DFT results

PBEsol run on Sc2TiSnN in P4/mmm, No. 123 (remark: without LO-TO splitting) finished: ω_max(Γ) = 541 cm-1
PET-OMAD-S+D3(BJ) (machine-learned potential) run on pyrochlore scandium pyrosilicate in Fd-3m, No. 227 finished: frequency of the lowest Γ-point optical mode (negative values denote imaginary frequencies) = 67.87 cm-1